- Bi3 Sb4 [R-3m, #166]: r²SCAN+D4 degree of current spin polarization (negative when minority-spin dominated) 0.00 %, rms Fermi velocity 15.40 10⁵ m/s, ω_p,a 10.11 eV, ω_p (E ∥ b) 10.11 eV, plasma frequency ω_p along c 9.79 eV, smallest unscreened plasma frequency for any polarisation direction 9.79 eV
- BeSbAs [P41212]: DFT (r2SCAN) computed band-gap energy 1.17 eV
- Ca1 N2 Nb1 [R-3m, #166]: DFT (r2SCAN) magnetic moment 0.00 μB per atom
- As1 Li1 Ni1 O4(011) surface [P2/c, #13]: r²SCAN+U surface energy per unit area 0.60 J m-2